{"compound": "corundum-type Ga2O3", "system": "interstitial nickel, charge +2, 2 unpaired electrons, no free-carrier scattering, 1e20 defects/cm³, averaged over directions", "method": "PBEsol (partly with r2SCAN force constants) + T-matrix and Boltzmann transport", "remark": "the same calculation in r2SCAN missed its lab check on dopants that give free carriers; the defect's scattering is probably a little low; leaves out scattering by the defect's spin or reorientation", "lattice thermal conductivity at 300 K with a boundary scattering length of 20 nm [W/mK]": 4.89, "lattice thermal conductivity at 300 K with a boundary scattering length of 100 nm [W/mK]": 7.13, "lattice thermal conductivity at 300 K with a boundary scattering length of 1000 nm [W/mK]": 10.3}
{"compound": "GaInZnO4", "space_group": "#160", "system": "gadolinium-for-gallium substitution, ordered model, neutral, 1e20 defects/cm³, averaged over directions", "method": "PBEsol (partly with r2SCAN force constants) + T-matrix and Boltzmann transport", "remark": "the same calculation in r2SCAN missed its lab check; the real, disordered material conducts heat much less well", "lattice thermal conductivity at 300 K with defect scattering from the mass difference only [W/mK]": 20.7, "lattice thermal conductivity κL at 300 K including only the force-constant perturbation of the defect [W/mK]": 20.6}
{"compound": "wurtzite ZnO", "space_group": "#186", "system": "interstitial arsenic, charge +3, no free-carrier scattering, 1e20 defects/cm³", "method": "r2SCAN + T-matrix and Boltzmann transport", "remark": "this method missed its lab check on dopants that give free carriers; the defect's scattering is probably a little low; its structure depends on the supercell's size", "lattice thermal conductivity perpendicular to the c axis at 300 K [W/mK]": 20.7, "lattice thermal conductivity along the c axis at 300 K [W/mK]": 20.1}
{"compound": "4H-SiC", "system": "hydrogen-for-carbon substitution, 4H polytype, quasi-cubic (k) C site, charge -1, H relaxed off the site, no free-carrier scattering, 1e20 defects/cm³, averaged over directions", "method": "PBEsol (partly with r2SCAN force constants) + T-matrix and Boltzmann transport", "remark": "the same calculation in r2SCAN missed its lab check on dopants that give free carriers; the defect's scattering is probably a little low; from a small supercell, whose images affect the defect strongly; rough, as a distortion around the defect is nearly unstable", "lattice thermal conductivity κL at 300 K including only the force-constant perturbation of the defect [W/mK]": 98.4}